| Crystal | Space group | Theory | Remark | Magnetic moment [μB per atom] |
|---|---|---|---|---|
| CoAl<sub>3</sub>O<sub>6</sub> | R3 | r²SCAN | - | 0.00 |
| NOF<sub>3</sub> (trifluoroamine oxide) | P2<sub>1</sub>/c | r²SCAN+rVV10 | - | 0.00 |
| MgHf(BO<sub>3</sub>)<sub>2</sub> | R-3 | r²SCAN | - | 0.00 |
| rhombohedral Hf₃MgCaC₂O₃ | R3m | r²SCAN | - | 0.00 |
| ScAgSn | F-43m | SCAN | - | 0.00 |
| MgSi<sub>4</sub>C<sub>4</sub> | P-3m1 | r²SCAN+rVV10 | - | 0.00 |
| La<sub>6</sub>MgIn | P4/mmm | r²SCAN | - | 0.09 |
| SnPo | Fm-3m | r²SCAN+rVV10 | - | 0.00 |
| NbNS | R-3m | HSE06 | - | 0.00 |
| GaPF<sub>6</sub> | R-3 | r²SCAN | - | 0.00 |
| zinc blende cobalt mononitride | - | r²SCAN | - | 0.00 |
| Sn<sub>2</sub>AsTe | R-3m | PBEsol | - | 0.00 |
| tetragonal SmNi₂Si₂ | I4/mmm | PBEsol | 4f moments left out | 0.00 |
| K<sub>2</sub>CaHgSbAs | Pmc2<sub>1</sub> | r²SCAN+rVV10 | - | 0.00 |
| CdAs | Pbca | r²SCAN | - | 0.00 |
| NaIn<sub>4</sub>Se<sub>5</sub> | I4/m | r²SCAN | - | 0.00 |